DFT results

SbPO4 in P21/m, monoclinic
functional: DFT-r2SCAN
calculated band gap: 4.1 eV

K2S3 in Cmc21, (100) surface, 3.6 Å film
functional: DFT-PBEsol
γ_surf: 0.3 J m⁻²